Computed values

## Ti6CuZn5 (Cmmm)
r2SCAN results
remark: metallic, and in good metals electrons carry most of the heat
Pugh ratio (K/G): 2.20
longitudinal acoustic velocity: 5.59 km/s
transverse wave speed c_T: 2.98 km/s
Debye-averaged speed of sound: 3.32 km/s
Debye characteristic temperature: 399 K
amorphous limit of the lattice thermal conductivity: 1.0 W/(m·K)

## VMnGa (P6_3/mmc)
r2SCAN results
Fermi-level DOS projected onto V 3d orbitals (per eV per V atom): 0.95
Fermi-level DOS projected onto Mn 3d orbitals (per eV per Mn atom): 0.41
Fermi-level DOS projected onto Ga 4s orbitals (per eV per Ga atom): 0.026
Fermi-level DOS projected onto Ga 4p orbitals (per eV per Ga atom): 0.22